Simulation summary

1. Ga8Se5S3 (space group P3m1), ε_biax = +0.5% in the (0001) plane: PBE+D3(BJ) volume per atom 23.6 Å3/atom
2. W3Mo4 (space group R3m): EAM (force field) elastic stiffness c44 142.0 GPa, VRH Poisson's ratio 0.298, v_L (polycrystal) 5.836 km s⁻¹, shear sound speed (polycrystalline) 3.132 km s⁻¹, elastic Debye temperature θ_D 414.7 K
3. rutile titania (space group P42/mnm): vdW-DF directional harmonic mean hole mass ⟨1/m_h*⟩⁻¹ 3.094 m_e [experimental value: TiO2 (anatase, I41/amd): hole mass 0.8 m_e]
4. VSnSe4 (space group P3m1), ε_biax = -1% in the (0001) plane: PBE+D3(BJ) N(E) within ~0.2 eV of E_F 0.394 states/eV per atom, spin polarisation near the Fermi level 68.23 %, largest on-site spin moment 1.273 μ_B, total energy per atom referenced to zero strain 1.609 meV per atom, half-trace of the in-plane stress tensor (compression negative) -1.203 GPa